Computed values

We ran DFT-HSE06 on rhombohedral AgCSO<sub>3</sub>F<sub>3</sub> in No. 148 and found that its calculated energy gap is 4.72 eV.
We ran r2SCAN+rVV10 on triclinic Al<sub>5</sub>Ag<sub>3</sub>S<sub>9</sub> in No. 1 and found that its magnetic moment is 0.00 μB per atom.